DFT results

When an O dangling bond (backed by one Hf) with added H near the interface of amorphous HfO2 on monolayer MoS2 (2.0 Å deep in a-HfO₂, measured from interface 1) is calculated with HSE06+D3(BJ) (remark: one site in one model; a lower structure may be missing; not checked against measurements), the binding energy (positive if bound) relative to interstitial H 5.4 Å into the amorphous HfO2 (Fermi level at the VBM of monolayer MoS2) is -0.55 eV, the binding energy (positive if bound) relative to interstitial H 5.4 Å into the amorphous HfO2 (Fermi level at mid-gap of monolayer MoS2) is 1.22 eV and the binding energy (positive if bound) relative to interstitial H 5.4 Å into the amorphous HfO2 (Fermi level at the CBM of monolayer MoS2) is 1.22 eV.